Simulation summary

## cubic AlRuCrHf [F-43m], (110) face, 15.4 Å film
AM05 results
work function: 4.04 eV

## rhombohedral SnGe11 [R3], neutral Sn vacancy, 48-atom cell
r2SCAN results
density of states within about 0.4 eV of the Fermi level: 0.158 states/eV per atom

## MgLa2Zn [P4/mmm], (110) surface, 8.0 Å film
r2SCAN results
mean distance to the nearest neighbour: 3.209 Å
distance between the film's outermost nuclei: 5.268 Å
shortest distance between two atoms: 3.141 Å

## CaSn2Te3 [Immm], (001) surface, 13.4 Å film
HSE06 results
calculated band gap: 0.56 eV

## NiSO4 [Cmcm], neutral Ni interstitial, 36-atom cell
M06-2X results
remark: not the ground state; doubtful
calculated widest gap near the Fermi level: 4.516 eV
calculated gap between filled and empty levels: 4.516 eV

## tetragonal Zn2CdMg2S5 [I-4m2], (100) face, 5.9 Å film
N12 results
ionization energy: 5.76 eV

## tetragonal Cu2MgO4 [I4_1/amd], neutral interstitial H, 28-atom cell
r2SCAN+D3(BJ) results
remark: doubtful: the moment doesn't fit the electron count, so bands are partly filled on this k-mesh
net spin moment of the cell: 0.725 μB
largest spin moment on one atom: 0.300 μB

## tetragonal CuAu3 [I4/mmm]
LDA results
remark: doubtful
density of states within about 0.2 eV of the Fermi level: 0.249 states/eV per atom

## trigonal Ni7Fe2 [P-31m], (0001) face, 6.0 Å film
BEEF-vdW results
density of states within about 0.2 eV of the Fermi level: 1.245 states/eV per atom
spin polarisation near the Fermi level: -73.75 %
largest spin moment on one atom: 2.710 μB

## rhombohedral ordered Ba0.5Sr0.25Ca0.25 [R3m], (11-20) face, 8.3 Å film
PBEsol results
remark: doubtful: the cells may differ in a second way, such as a distortion that only some of them made, so their differences needn't come from the stated change
surface energy: 0.41 J/m²

## rhombohedral Sn2Ni3Au2 [R-3m]
MACE-MPA-0 (machine-learned potential) results
lowest optical phonon at the zone centre (negative if imaginary): 57.54 cm⁻¹

## tetragonal KHBr2 [I4/mcm], substitutional Se impurity at the Br site, 1 in 16
HSE06 results
lattice constant a: 7.415 Å
lattice constant c: 8.538 Å
mean distance from the doped site to its nearest neighbour: 1.500 Å
change in volume per atom: 1.544 %